Simulation summary

## HfTi₂C₂N [#107], (110) face, 6.6 Å thick layer
HSE03+SOC results
density of states within about 0.2 eV of the Fermi level: 0.221 states/eV per atom

## Sc₅Ge₃ [#193], silver at the scandium position (15-fold site), substituted fraction x = 1/20
r²SCAN results
lattice constant a: 7.902 Å
lattice constant c: 5.945 Å
mean distance from the doped site to its 15 nearest neighbours: 3.272 Å
change in volume per atom: -0.248 %

## Cd₂ZnSe₃ [#156], gallium at the cadmium position (site 2 of 2), substituted fraction x = 1/8
r2SCAN+D3(BJ)-ATM results
substitution energy: 1.07 eV

## EuAuAs [#194], (112̄0) face, 4.4 Å thick layer
r²SCAN results
surface energy: 0.89 J/m²